Relaxed structures from a DFT study of Ga on B's site at the perfect screw dislocation in BN (F-43m)

They can include metastable forms and reference structures, such as a clean host or a free molecule. Learned potentials proposed many of the starting structures, and made any amorphous part.

The defect in the dipole's cell (B287GaN288, charge -2), relaxed in r2SCAN:
576
Lattice="13.5706 -12.5353 1.2763 13.1723 12.5353 -1.2763 0 0 10.2107" pbc="T T T"
B 9.378 6.501 -0.487
N 9.382 8.04 -0.471
N 10.881 3.882 -0.355
N 16.787 6.027 -0.354
B 18.265 6.557 -0.428
N 15.32 3.925 -0.272
B 12.359 4.414 -0.312
B 16.793 4.46 -0.323
N 12.353 5.975 -0.337
B 13.827 6.513 -0.311
N 13.822 8.076 -0.287
B 10.858 8.572 -0.348
B 15.288 8.617 -0.279
N 10.866 10.118 -0.265
N 13.872 1.817 -0.157
B 15.336 2.356 -0.189
N 15.273 10.184 -0.201
B 12.309 10.668 -0.177
B 9.504 0.197 0.01
B 13.91 0.248 -0.021
B 25.097 0.19 -0.016
B 2.742 0.282 0.023
N 8.15 -0.381 0.247
B 7.047 0.392 0.241
N 2.706 1.85 0.169
B 4.155 2.399 0.25
N 11.04 -2.398 0.253
N 4.155 3.951 0.337
N 19.869 -2.403 0.41
N 9.569 -4.477 0.46
B 19.917 -3.925 0.486
B 8.081 -1.854 0.484
N 7.128 1.868 0.503
N 21.989 3.949 0.538
B 5.635 4.479 0.453
B 21.918 2.417 0.622
B 7.13 6.542 0.592
B 21.343 -1.882 0.671
B 6.573 -3.893 0.769
N 6.571 -2.329 0.817
N 21.221 -0.501 0.804
N 20.465 1.923 0.835
B 8.649 2.335 0.789
N 8.641 3.893 0.76
B 19.008 4.487 0.831
N 10.127 5.965 0.839
N 19.008 6.044 0.803
N 5.088 -4.413 0.868
N 17.531 3.953 0.942
B 10.132 4.411 0.861
B 11.608 6.494 0.916
B 16.045 6.539 0.944
N 11.609 8.046 0.943
B 17.541 2.382 1.037
N 13.106 3.899 0.998
B 14.578 4.436 0.994
N 14.571 6.001 0.966
N 16.038 8.106 0.965
B 13.074 8.59 1
B 3.554 -1.807 1.082
N 11.66 1.795 1.078
N 16.073 1.844 1.11
B 13.123 2.333 1.079
N 13.068 10.152 1.08
B 14.516 10.7 1.118
N 25.861 -0.304 1.237
B 16.096 0.271 1.249
N 10.286 -0.318 1.343
N 14.65 -0.269 1.293
N 18.896 -0.261 1.27
N 3.502 -0.234 1.251
B 0.546 0.247 1.29
B 11.714 0.223 1.264
Ga 22.751 0.198 1.267
B 4.922 0.326 1.331
B 14.695 -1.836 1.426
N 11.842 -10.752 1.491
B 13.3 -10.207 1.486
B 13.256 -3.938 1.549
N 13.239 -2.377 1.466
N 17.644 -2.356 1.532
B 10.294 -1.876 1.527
B 19.1 -1.802 1.531
B 20.273 0.315 1.451
N 4.905 1.881 1.523
N 13.293 -8.633 1.563
B 14.759 -8.096 1.562
N 14.754 -6.533 1.587
B 11.792 -6.031 1.639
B 16.226 -5.996 1.607
N 11.788 -4.471 1.607
N 16.212 -4.441 1.581
B 17.687 -3.907 1.617
B 10.316 -8.111 1.707
N 10.315 -6.549 1.719
N 19.207 -6.511 1.749
N 8.833 -2.412 1.705
N 22.751 1.996 1.738
B 6.364 2.415 1.704
B 8.824 -3.943 1.78
N 6.386 3.947 1.777
N 20.699 -4.448 1.853
B 7.885 4.444 1.946
B 21.236 4.481 1.916
N 7.886 5.993 1.939
B 7.323 -5.986 1.96
N 7.326 -4.43 1.964
B 22.21 -3.939 2.036
N 22.24 -2.434 2.108
B 19.754 2.44 2.144
N 19.744 3.994 2.07
B 9.38 6.501 2.067
B 18.265 6.56 2.128
N 9.388 8.037 2.089
B 4.339 -3.896 2.202
B 5.787 -1.79 2.249
N 9.427 1.779 2.227
N 10.881 3.882 2.198
B 12.36 4.414 2.241
B 16.794 4.463 2.23
N 12.354 5.974 2.216
N 16.787 6.029 2.2
B 13.828 6.513 2.242
B 10.867 8.561 2.213
N 4.321 -2.323 2.28
B 23.7 -1.901 2.32
N 18.27 1.878 2.315
B 10.897 2.315 2.279
N 15.32 3.926 2.282
N 13.824 8.075 2.267
B 15.29 8.617 2.274
N 10.883 10.096 2.309
N 13.872 1.818 2.397
B 15.335 2.357 2.365
N 15.275 10.185 2.352
B 12.322 10.665 2.386
N 1.311 -0.266 2.527
N 5.698 -0.201 2.53
B 13.909 0.249 2.535
B 18.252 0.282 2.506
N 23.795 -0.374 2.628
N 12.466 -0.292 2.583
N 16.81 -0.245 2.578
B 9.505 0.197 2.563
B 25.131 0.21 2.596
B 2.743 0.283 2.574
N 14.071 -10.716 2.713
B 15.522 -10.17 2.745
N 15.44 -2.357 2.746
B 12.495 -1.857 2.722
B 16.898 -1.813 2.735
N 2.708 1.852 2.72
N 15.512 -8.606 2.827
N 14.002 -4.453 2.836
B 15.47 -3.917 2.825
N 11.041 -2.396 2.807
N 8.15 -0.38 2.8
B 7.047 0.393 2.795
B 4.156 2.401 2.801
B 11.069 -10.169 2.882
N 11.085 -8.611 2.926
B 12.548 -8.103 2.874
B 16.98 -8.064 2.878
N 12.543 -6.541 2.894
N 16.977 -6.509 2.905
B 14.012 -6.013 2.864
N 18.452 -4.421 2.95
B 11.046 -3.951 2.896
N 4.158 3.954 2.89
B 9.568 -6.019 3.044
B 18.461 -5.975 2.975
N 9.57 -4.472 3.014
B 19.948 -3.877 3.036
N 19.938 -2.326 2.968
B 8.082 -1.853 3.037
B 5.636 4.482 3.004
B 20.444 0.437 3.149
N 7.129 1.868 3.055
B 22.005 2.407 3.108
N 22.003 3.967 3.118
B 7.132 6.545 3.142
N 8.076 -6.507 3.176
B 6.573 -3.891 3.324
B 21.482 -1.809 3.278
B 8.649 2.335 3.342
N 8.641 3.893 3.312
N 5.088 -4.411 3.422
N 6.571 -2.327 3.37
N 20.514 1.968 3.369
B 10.133 4.41 3.414
B 19.011 4.489 3.387
N 10.128 5.962 3.392
N 19.008 6.047 3.364
N 21.587 -0.37 3.531
N 17.531 3.956 3.497
B 14.579 4.436 3.547
N 14.572 6.001 3.519
B 11.61 6.489 3.471
B 16.045 6.539 3.497
N 11.614 8.039 3.5
N 16.039 8.106 3.519
B 3.555 -1.807 3.635
N 11.66 1.795 3.632
B 13.123 2.333 3.633
B 17.544 2.387 3.58
N 13.106 3.898 3.551
B 13.078 8.586 3.555
N 13.075 10.149 3.636
N 16.074 1.847 3.665
B 14.522 10.699 3.673
N 25.898 -0.295 3.817
N 3.503 -0.234 3.804
N 19.04 -0.209 3.81
B 11.715 0.224 3.819
B 16.097 0.275 3.808
N 10.286 -0.317 3.896
N 14.651 -0.267 3.855
B 22.891 0.173 3.862
B 0.566 0.251 3.855
B 4.923 0.327 3.883
N 11.864 -10.728 4.049
B 13.313 -10.194 4.037
N 13.241 -2.374 4.022
B 14.698 -1.833 3.982
N 13.301 -8.624 4.115
B 14.765 -8.089 4.116
N 14.76 -6.526 4.14
N 16.224 -4.429 4.133
B 13.259 -3.935 4.103
N 17.677 -2.329 4.08
B 10.295 -1.875 4.081
B 19.154 -1.749 4.07
N 4.906 1.882 4.075
B 11.796 -6.025 4.194
B 16.234 -5.988 4.159
N 11.791 -4.468 4.162
B 17.706 -3.888 4.166
N 22.801 1.804 4.202
B 10.319 -8.093 4.269
N 10.32 -6.539 4.276
N 19.211 -6.506 4.3
B 8.824 -3.941 4.335
N 8.833 -2.411 4.259
B 6.364 2.415 4.256
N 6.387 3.948 4.329
N 20.706 -4.442 4.405
B 7.324 -5.981 4.52
N 7.326 -4.427 4.521
B 7.885 4.443 4.497
B 21.25 4.466 4.458
N 7.886 5.992 4.491
B 22.209 -3.943 4.585
N 19.755 3.971 4.624
B 9.38 6.499 4.617
N 9.386 8.039 4.637
N 22.231 -2.424 4.656
B 19.774 2.408 4.667
B 18.266 6.559 4.682
B 4.339 -3.895 4.756
N 4.322 -2.323 4.834
B 23.685 -1.892 4.85
B 5.787 -1.789 4.803
N 9.427 1.779 4.78
B 10.897 2.315 4.832
N 10.881 3.881 4.75
N 15.32 3.926 4.835
B 12.36 4.412 4.794
B 16.795 4.462 4.782
N 12.355 5.97 4.769
N 16.787 6.028 4.754
B 13.829 6.511 4.795
N 13.825 8.073 4.82
B 10.863 8.565 4.757
B 15.291 8.616 4.828
N 10.871 10.114 4.842
N 18.287 1.878 4.858
B 15.337 2.359 4.917
N 15.277 10.183 4.906
B 12.318 10.666 4.93
B 18.316 0.314 5.013
N 13.873 1.819 4.952
N 1.322 -0.266 5.085
N 12.467 -0.291 5.138
N 23.696 -0.326 5.064
N 5.698 -0.201 5.083
N 16.861 -0.238 5.123
B 9.504 0.197 5.116
B 13.912 0.25 5.09
B 25.108 0.218 5.124
B 2.75 0.284 5.13
N 14.082 -10.71 5.267
B 15.528 -10.167 5.298
N 15.456 -2.35 5.297
B 12.497 -1.856 5.275
B 16.924 -1.804 5.282
B 7.047 0.393 5.346
N 2.712 1.852 5.274
B 11.087 -10.216 5.405
N 15.516 -8.602 5.38
B 12.547 -8.111 5.427
B 16.982 -8.062 5.43
N 12.542 -6.545 5.447
B 14.014 -6.012 5.417
N 14.006 -4.451 5.389
B 11.046 -3.951 5.45
B 15.479 -3.912 5.377
N 11.041 -2.396 5.361
N 8.15 -0.38 5.354
B 4.158 2.401 5.355
N 4.158 3.954 5.442
N 11.078 -8.634 5.477
N 16.981 -6.506 5.457
B 18.463 -5.974 5.527
N 18.458 -4.419 5.502
N 19.954 -2.34 5.542
B 9.568 -6.02 5.6
N 9.57 -4.472 5.569
B 19.951 -3.887 5.591
B 8.081 -1.853 5.591
N 7.128 1.868 5.608
B 22.027 2.324 5.606
N 22.009 3.907 5.645
B 5.636 4.48 5.557
N 8.076 -6.512 5.734
B 7.132 6.538 5.696
B 21.461 -1.856 5.847
B 6.573 -3.891 5.879
N 6.571 -2.327 5.924
N 20.51 1.867 5.898
B 8.649 2.334 5.894
N 8.641 3.892 5.865
B 19.016 4.473 5.934
N 10.127 5.961 5.943
N 19.011 6.036 5.915
N 5.088 -4.412 5.977
N 17.535 3.949 6.049
B 10.132 4.409 5.966
B 11.609 6.489 6.02
N 11.61 8.039 6.045
N 21.535 -0.388 6.071
B 20.428 0.383 6.094
B 17.549 2.384 6.13
N 13.106 3.899 6.104
B 14.578 4.436 6.1
N 14.571 6.001 6.072
B 16.045 6.538 6.05
N 16.038 8.105 6.072
B 13.076 8.586 6.104
B 3.557 -1.808 6.189
N 11.66 1.795 6.185
N 16.083 1.845 6.216
B 13.123 2.334 6.186
N 13.07 10.148 6.182
B 14.519 10.698 6.223
N 25.874 -0.3 6.349
B 22.89 0.177 6.348
N 10.286 -0.317 6.449
N 14.666 -0.266 6.403
N 3.507 -0.234 6.358
N 19.078 -0.216 6.387
B 0.558 0.249 6.398
B 11.714 0.223 6.371
B 4.924 0.326 6.437
B 16.12 0.276 6.354
B 14.706 -1.832 6.532
N 11.872 -10.737 6.593
B 13.319 -10.198 6.587
N 13.245 -2.374 6.573
N 17.687 -2.33 6.636
B 10.294 -1.876 6.634
N 4.906 1.881 6.628
N 13.301 -8.628 6.668
B 14.765 -8.09 6.668
N 14.76 -6.527 6.692
B 11.794 -6.033 6.745
B 16.234 -5.989 6.711
N 11.79 -4.472 6.714
N 16.226 -4.429 6.685
B 13.26 -3.937 6.654
B 17.708 -3.893 6.719
B 19.17 -1.792 6.658
N 22.807 1.773 6.721
B 10.32 -8.121 6.813
N 10.316 -6.555 6.827
N 8.832 -2.412 6.812
B 6.364 2.414 6.809
N 19.21 -6.509 6.853
B 8.824 -3.944 6.888
N 6.386 3.945 6.882
N 20.705 -4.451 6.96
B 21.255 4.433 7.002
N 7.884 5.986 7.044
B 7.327 -5.991 7.07
N 7.326 -4.432 7.074
B 22.205 -3.955 7.138
B 7.884 4.44 7.05
N 22.22 -2.433 7.196
B 19.756 2.392 7.245
N 19.761 3.944 7.17
B 9.378 6.495 7.169
B 18.266 6.555 7.232
N 9.38 8.032 7.186
B 4.339 -3.896 7.309
N 9.426 1.779 7.332
N 10.881 3.882 7.303
B 12.359 4.414 7.347
B 16.794 4.459 7.334
N 12.353 5.974 7.321
N 16.787 6.026 7.305
B 13.827 6.512 7.348
B 10.861 8.559 7.302
N 4.322 -2.324 7.388
B 23.682 -1.899 7.382
B 5.787 -1.79 7.356
N 18.287 1.868 7.417
B 10.897 2.315 7.385
N 15.32 3.925 7.387
N 13.822 8.074 7.371
B 15.289 8.616 7.38
N 10.865 10.094 7.377
N 23.687 -0.342 7.548
N 13.874 1.818 7.502
B 15.338 2.357 7.469
N 15.274 10.183 7.457
B 12.314 10.661 7.476
N 1.317 -0.268 7.631
N 5.698 -0.201 7.637
B 13.914 0.249 7.639
B 18.315 0.307 7.602
N 12.468 -0.292 7.686
N 16.87 -0.243 7.675
B 9.504 0.197 7.669
B 25.104 0.21 7.655
B 2.747 0.283 7.68
N 14.081 -10.715 7.817
N 15.455 -2.352 7.848
B 12.496 -1.858 7.826
B 16.923 -1.812 7.839
N 2.708 1.85 7.827
B 11.091 -10.228 7.946
B 15.527 -10.169 7.851
N 15.514 -8.605 7.933
N 14.004 -4.453 7.94
B 15.476 -3.915 7.928
N 11.04 -2.399 7.912
N 8.15 -0.381 7.906
B 7.047 0.392 7.902
B 4.155 2.399 7.908
N 11.075 -8.648 8.027
B 12.544 -8.118 7.978
B 16.98 -8.065 7.983
N 12.539 -6.551 7.999
N 16.978 -6.51 8.01
B 14.012 -6.016 7.969
B 11.045 -3.955 8.001
N 4.155 3.95 7.995
B 9.567 -6.033 8.149
B 18.46 -5.98 8.081
N 9.569 -4.479 8.12
N 18.453 -4.426 8.056
B 19.947 -3.902 8.148
N 19.941 -2.347 8.092
B 8.081 -1.854 8.143
B 5.634 4.476 8.109
N 7.128 1.868 8.161
B 22.016 2.313 8.186
N 22.008 3.894 8.198
B 7.127 6.531 8.248
N 8.079 -6.534 8.279
B 6.573 -3.894 8.429
B 21.46 -1.865 8.398
B 8.648 2.335 8.447
N 8.641 3.892 8.418
N 5.088 -4.414 8.528
N 6.571 -2.328 8.476
N 20.508 1.856 8.472
B 10.131 4.41 8.519
B 19.011 4.471 8.488
N 10.126 5.964 8.496
N 19.01 6.034 8.461
N 21.545 -0.395 8.589
N 17.532 3.947 8.599
N 14.57 6.001 8.624
B 11.607 6.493 8.574
B 16.044 6.538 8.602
N 11.607 8.046 8.599
N 16.037 8.105 8.624
B 3.554 -1.808 8.741
B 20.437 0.367 8.741
N 11.66 1.795 8.736
B 13.123 2.333 8.737
B 17.543 2.38 8.694
N 13.105 3.899 8.656
B 14.578 4.436 8.652
B 13.073 8.589 8.657
N 13.066 10.15 8.734
N 16.077 1.843 8.766
B 14.514 10.699 8.775
N 14.657 -0.269 8.949
N 25.879 -0.305 8.884
N 3.502 -0.235 8.91
B 0.556 0.246 8.944
B 11.714 0.223 8.922
B 22.901 0.154 8.85
B 16.108 0.272 8.907
N 10.286 -0.318 9.001
N 19.073 -0.227 8.959
B 4.922 0.326 8.99
N 11.869 -10.748 9.137
B 13.314 -10.204 9.138
N 13.241 -2.377 9.123
B 14.699 -1.836 9.082
N 13.296 -8.633 9.22
B 14.761 -8.095 9.221
N 14.756 -6.532 9.245
N 16.219 -4.436 9.237
B 13.257 -3.94 9.206
N 17.67 -2.339 9.187
B 10.293 -1.877 9.185
B 19.153 -1.815 9.223
N 4.905 1.88 9.181
B 24.252 2.298 9.225
B 11.791 -6.037 9.297
B 16.229 -5.995 9.264
N 11.788 -4.475 9.265
B 17.697 -3.903 9.273
N 22.822 1.746 9.266
B 10.317 -8.13 9.365
N 10.314 -6.561 9.378
N 19.205 -6.516 9.406
B 8.823 -3.946 9.438
N 8.832 -2.414 9.364
B 6.364 2.414 9.362
N 6.386 3.946 9.436
N 20.693 -4.464 9.51
B 7.325 -5.994 9.616
N 7.326 -4.434 9.622
B 7.884 4.442 9.604
B 21.238 4.454 9.552
N 7.884 5.99 9.598
B 22.195 -3.962 9.687
N 22.194 -2.45 9.734
N 19.749 3.96 9.718
B 19.741 2.399 9.827
B 4.338 -3.896 9.86
N 4.32 -2.324 9.939
B 23.678 -1.919 9.915
B 5.787 -1.791 9.907
N 9.427 1.779 9.885
B 10.897 2.315 9.937
N 23.731 -0.417 9.99
N 18.272 1.867 9.971
N 1.31 -0.268 10.184
N 12.466 -0.293 10.238
N 5.697 -0.202 10.189
N 16.83 -0.247 10.213
B 18.286 0.283 10.171
N 14.072 -10.718 10.371
B 15.521 -10.172 10.404
N 15.442 -2.358 10.399
B 12.495 -1.858 10.378
B 16.9 -1.816 10.387
N 15.51 -8.609 10.485
B 12.539 -8.122 10.532
B 16.976 -8.069 10.536
B 14.008 -6.019 10.522
N 14 -4.457 10.493
B 15.469 -3.92 10.482
N 11.069 -8.651 10.582
N 12.537 -6.553 10.551
N 16.972 -6.517 10.562
B 18.451 -5.989 10.634
N 18.435 -4.447 10.609
B 11.044 -3.954 10.553
B 9.566 -6.028 10.698
N 8.075 -6.522 10.826
